{"compound": "MgRh2Zr3", "space_group": "No. 99", "method": "r2SCAN", "volume-specific absorption cross-section σ_abs/V of a small sphere in H₂O (400–700 nm) [μm²/μm³]": 13, "volume-specific absorption cross-section σ_abs/V of a small sphere in H₂O (700–1350 nm) [μm²/μm³]": 5.3}
{"compound": "BaCuSi3Sr", "space_group": "No. 69", "method": "r2SCAN", "volume-specific absorption cross-section σ_abs/V of a small sphere in H₂O (400–700 nm) [μm²/μm³]": 10, "volume-specific absorption cross-section σ_abs/V of a small sphere in H₂O (700–1350 nm) [μm²/μm³]": 5.7}
{"compound": "C2Ti2Zr", "space_group": "No. 166", "method": "r2SCAN", "volume-specific absorption cross-section σ_abs/V of a small sphere in H₂O (400–700 nm) [μm²/μm³]": 14, "volume-specific absorption cross-section σ_abs/V of a small sphere in H₂O (700–1350 nm) [μm²/μm³]": 6.5}
{"compound": "Ni2Si3Zr3", "space_group": "No. 63", "method": "r2SCAN", "volume-specific absorption cross-section σ_abs/V of a small sphere in H₂O (400–700 nm) [μm²/μm³]": 13, "volume-specific absorption cross-section σ_abs/V of a small sphere in H₂O (700–1350 nm) [μm²/μm³]": 5.2}
{"compound": "Ag2Au9Al4", "space_group": "P-3m1", "method": "r2SCAN", "volume-specific absorption cross-section σ_abs/V of a small sphere in H₂O (400–700 nm) [μm²/μm³]": 24, "volume-specific absorption cross-section σ_abs/V of a small sphere in H₂O (700–1350 nm) [μm²/μm³]": 2.1}
{"compound": "Hf3ZrSn2C2", "space_group": "P3m1", "method": "r2SCAN", "volume-specific absorption cross-section σ_abs/V of a small sphere in H₂O (400–700 nm) [μm²/μm³]": 13, "volume-specific absorption cross-section σ_abs/V of a small sphere in H₂O (700–1350 nm) [μm²/μm³]": 6.8}
{"compound": "Hf3Zr4", "space_group": "No. 176", "method": "r2SCAN", "volume-specific absorption cross-section σ_abs/V of a small sphere in H₂O (400–700 nm) [μm²/μm³]": 11, "volume-specific absorption cross-section σ_abs/V of a small sphere in H₂O (700–1350 nm) [μm²/μm³]": 4.0}
{"compound": "Er2CoSi2", "space_group": "C2/m", "method": "r2SCAN", "volume-specific absorption cross-section σ_abs/V of a small sphere in H₂O (400–700 nm) [μm²/μm³]": 15, "volume-specific absorption cross-section σ_abs/V of a small sphere in H₂O (700–1350 nm) [μm²/μm³]": 5.5}